[LDA] Cr5Ir (P4/mmm): D(E) averaged from about 0.2 eV below to about 0.2 eV above EF = 1.063 states/eV per atom, spin polarisation near the Fermi level = 2.45 %
[HSE06] Tl2WBr6 (#225): D(E) averaged from about 0.2 eV below to about 0.2 eV above EF = 1.059 states/eV per atom
[BLYP] V2WFe (#225): D(E) averaged from about 0.2 eV below to about 0.2 eV above EF = 0.696 states/eV per atom, polycrystalline shear modulus in the Voigt-Reuss-Hill approximation = 92.65 GPa, VRH-averaged elastic modulus E = 243.0 GPa, elastic tensor component C11 = 387.5 GPa, elastic tensor component C12 = 128.7 GPa, elastic tensor component C44 = 73.89 GPa
[HSE06] LaBi (#123) (remark: doubtful): D(E) averaged from about 0.2 eV below to about 0.2 eV above EF = 0.462 states/eV per atom, average Fermi velocity = 2.406 10⁵ m/s
[HSE06+D3(BJ)] TiSe3 (Cmcm), -2.4% biaxial strain in the (010) plane: D(E) averaged from about 0.2 eV below to about 0.2 eV above EF = 0.061 states/eV per atom
[LDA] MgAuP (#194): D(E) averaged from about 0.2 eV below to about 0.2 eV above EF = 0.216 states/eV per atom
[LDA] HfPt2Se4Te2 (Cm), +1% biaxial strain in the (001) plane: D(E) averaged from about 0.2 eV below to about 0.2 eV above EF = 0.199 states/eV per atom
[r2SCAN] Ta4Pd3Au (#6), +0.5% biaxial strain in the (100) plane: D(E) averaged from about 0.2 eV below to about 0.2 eV above EF = 0.620 states/eV per atom
[HSE06] NaCu2LaP2 (#164): D(E) averaged from about 0.2 eV below to about 0.2 eV above EF = 0.058 states/eV per atom
[HSE06] SrNiPdSi (#164): D(E) averaged from about 0.2 eV below to about 0.2 eV above EF = 0.428 states/eV per atom
[HSE06] La4GeAsTe2 (#10), -1% biaxial strain in the (010) plane: D(E) averaged from about 0.2 eV below to about 0.2 eV above EF = 0.275 states/eV per atom, elastic strain energy = 2.418 meV atom⁻¹, mean biaxial stress (tension positive) = -1.241 GPa
[LDA] CaPdP (#194), +1% biaxial strain in the (10-10) plane: D(E) averaged from about 0.2 eV below to about 0.2 eV above EF = 0.611 states/eV per atom
[LDA] WPdTe3Se (#156): D(E) averaged from about 0.2 eV below to about 0.2 eV above EF = 0.458 states/eV per atom
[LDA] Nb2Ti2BiSb (I4mm): D(E) averaged from about 0.2 eV below to about 0.2 eV above EF = 0.736 states/eV per atom
[r2SCAN] CaSc2Ni (#123): D(E) averaged from about 0.2 eV below to about 0.2 eV above EF = 1.035 states/eV per atom, average Fermi velocity = 3.166 10⁵ m/s
[r2SCAN] SrTaO3 (#140), +0.5% uniaxial strain along [110]: D(E) averaged from about 0.2 eV below to about 0.2 eV above EF = 0.243 states/eV per atom, elastic strain energy = 0.279 meV atom⁻¹, uniaxial stress (+ tensile, − compressive) = 1.585 GPa
[r2SCAN] Co3Ni (#139): D(E) averaged from about 0.2 eV below to about 0.2 eV above EF = 0.785 states/eV per atom, spin polarisation near the Fermi level = -66.42 %, maximum local spin moment = 1.928 Bohr magnetons
[LDA] Ni5In2Pb (#139): D(E) averaged from about 0.2 eV below to about 0.2 eV above EF = 0.633 states/eV per atom
[PBEsol] Ti5Ta (#189), +2.4% uniaxial strain along [0001], other dimensions held: D(E) averaged from about 0.2 eV below to about 0.2 eV above EF = 1.519 states/eV per atom, elastic strain energy = 5.711 meV atom⁻¹, uniaxial stress (+ tensile, − compressive) = 4.928 GPa
[r2SCAN] CaAg6Ge2 (#123), +1% biaxial strain in the (001) plane: D(E) averaged from about 0.2 eV below to about 0.2 eV above EF = 0.256 states/eV per atom, elastic strain energy = 1.011 meV atom⁻¹, mean biaxial stress (tension positive) = 0.832 GPa
[PBEsol] PdTe5 (#12), +1% biaxial strain in the (001) plane (remark: doubtful: it relaxed to a cell whose proportions differ from the given one's by over 8%): D(E) averaged from about 0.2 eV below to about 0.2 eV above EF = 0.266 states/eV per atom, elastic strain energy = 1.054 meV atom⁻¹, mean biaxial stress (tension positive) = 0.685 GPa
[SOGGA11] Ba4AgAu2Bi (#166): D(E) averaged from about 0.2 eV below to about 0.2 eV above EF = 0.628 states/eV per atom
[PBEsol] TaNiGa (Cmcm), -2% biaxial strain in the (010) plane: D(E) averaged from about 0.2 eV below to about 0.2 eV above EF = 0.461 states/eV per atom, elastic strain energy = 7.088 meV atom⁻¹, mean biaxial stress (tension positive) = -4.000 GPa
[BLYP] Ga2B2N3Sb (#160): D(E) averaged from about 0.2 eV below to about 0.2 eV above EF = 0.116 states/eV per atom
[HISS] TaCo2Ni (#119): D(E) averaged from about 0.2 eV below to about 0.2 eV above EF = 0.304 states/eV per atom, spin polarisation near the Fermi level = -21.77 %, maximum local spin moment = 2.199 Bohr magnetons
[PBEsol] Ag9Zn (#47) (remark: doubtful: the k-mesh, or the interpolation on it, may be too coarse): D(E) averaged from about 0.2 eV below to about 0.2 eV above EF = 0.279 states/eV per atom
[LDA] VW2Se4Te2 (#156): D(E) averaged from about 0.2 eV below to about 0.2 eV above EF = 0.354 states/eV per atom, spin polarisation near the Fermi level = -6.60 %, maximum local spin moment = 0.634 Bohr magnetons
[r2SCAN] Ta7Cr (#12): D(E) averaged from about 0.2 eV below to about 0.2 eV above EF = 1.081 states/eV per atom
[r2SCAN] MoGaO4 (#65): D(E) averaged from about 0.2 eV below to about 0.2 eV above EF = 0.203 states/eV per atom, polycrystalline shear modulus in the Voigt-Reuss-Hill approximation = 119.7 GPa, VRH-averaged elastic modulus E = 308.3 GPa, isotropic Poisson ratio (VRH) = 0.287, aggregate compressional wave velocity VP = 8.137 km/s, vt (polycrystal) = 4.444 km/s
[vdW-DF-cx] CrCo7 (#123), +3% biaxial strain in the (001) plane (remark: doubtful): D(E) averaged from about 0.2 eV below to about 0.2 eV above EF = 1.229 states/eV per atom, spin polarisation near the Fermi level = -55.35 %, maximum local spin moment = 1.670 Bohr magnetons
[rev-vdW-DF2] Cr2C (#140): D(E) averaged from about 0.2 eV below to about 0.2 eV above EF = 0.874 states/eV per atom
[LDA] Au4Sn3Sb (I4/mmm): D(E) averaged from about 0.2 eV below to about 0.2 eV above EF = 0.449 states/eV per atom